Computed values

- tricarbonyl(1,3-cyclohexadiene)ruthenium adsorbed on bare RuAl(110), adsorbed without dissociation, 1.00/nm²: r2SCAN+rVV10 minimum Ru-Al distance between adsorbate Ru and surface Al 2.64 Å, minimum C-Al distance between adsorbate C and surface Al 2.25 Å, minimum C-Ru distance between adsorbate C and surface Ru 1.96 Å, minimum O-Ru distance between adsorbate O and surface Ru 2.19 Å, largest change in Ru–C bond distance upon adsorption 0.313 Å, largest change in C–O bond distance upon adsorption 0.091 Å